Simulation summary

| Crystal | Symmetry | Case | Functional | Remark | Result |
|---|---|---|---|---|---|
| chlorine adatom on graphene | - | - | DFT (PBEsol) | not checked against measurements | atomic adsorption energy with respect to the isolated atom (negative means binding) -0.904 eV |
| rock-salt magnesium monoxide | - | Sb substitutional on Mg (Sb_Mg), q = +3 | DFT (PBEsol) | - | isotropic on-site force constant of Sb 40.4 eV/Å² |
| Al3Ir | P6_3/mmc | single Al self-diffusion hop by the vacancy mechanism, Al initial site 2b, final site 4f, hop length 2.8 Å, Δr = (0.67, 0.33, -0.17) in direct coordinates | RPBE + a wind-force scattering model | the same calculation in r2SCAN missed its lab check; the lattice has imaginary phonons in one or more functionals; its sign is often wrong in transition metals; the jump passes through an intermediate minimum | electron-wind parameter K = ρZ_wind for I ∥ jump vector, counted negative when the wind drives the atom along the electron flow -51 uOhm cm |
| Cu2O(100) with 5.6 bridging OH per nm² (a model of copper's native oxide) | - | reaction Mo(MeCp)(CO)2(NO) → C8H6MoNO3* + H* (by C-H scission; Mo(MeCp)(CO)2(NO) = dicarbonyl(methylcyclopentadienyl)(nitrosyl)molybdenum), 1.43 nm² cell, gas at 10 Pa | transition-state theory on optB88-vdW//r2SCAN+rVV10 | r2SCAN+rVV10 missed its lab check on sticking probabilities; a lower path may exist; with estimated vibrations | common logarithm of the forward reaction rate coefficient (per second, from the adsorbed state) at 250 °C -4.0 |
| baddeleyite-type hafnium(IV) oxide | - | Ir interstitial defect (Ir_i), M_tot = 1 μ_B at q = 0, M_tot = 0 μ_B at q = -1, metastable state at q = 0 | HISS + one-dimensional multiphonon theory with HSE06 coupling | one charge is never the lowest (negative U); such values missed their lab check badly, and real capture can be far faster | electron-capture cross section of the 0 charge state at 300 K, direct multiphonon process 2.9e-18 cm² |
| GaN (wurtzite), Zn content 16.7% and Hf content 16.7% of cation sites | - | (0001) film, +2% biaxial strain, one Ga32Zn8Hf8N48 SQS | r2SCAN+rVV10 | - | effective number of nearest neighbors of Ga 3.9; mean bond length of gallium atoms 1.967 Å; effective number of nearest neighbors of Zn 3.9; mean bond length of zinc atoms 2.054 Å; effective number of nearest neighbors of Hf 4.0; mean bond length of hafnium atoms 2.060 Å |
| InBi (indium monobismuthide) | P4/nmm | relaxed using the r2SCAN functional | LAK + Boltzmann transport with a constant relaxation time | the same calculation in r2SCAN missed its lab check on Hall coefficients for a constant mean free path; without dispersion, so weakly bound layers or chains may lie too far apart; the mean Hall coefficient's sign depends on the scattering that is assumed | weak-field ordinary Hall coefficient at 295 K with the magnetic field along the a axis -7.50 ×10⁻¹⁰ m³/C; low-field ordinary R_H (295 K, H ∥ c) -5.74 ×10⁻¹⁰ m³/C; direction-averaged ordinary low-field Hall coefficient R_H at 295 K (negative for electrons) -6.91 ×10⁻¹⁰ m³/C |
| surface decomposition of PH2* to PH* + H* on the Si termination of tetragonal-phase MoSi2(112) | - | - | harmonic transition-state theory on RPBE//rev-vdW-DF2 | - | log10 k_fwd (s⁻¹) at 200 °C 4.5; log10 k_fwd (s⁻¹) at 300 °C 5.8; log10 k_fwd (s⁻¹) at 400 °C 6.8; log10 k_b (s⁻¹ per site, unit coverages) at 300 °C 3.9 |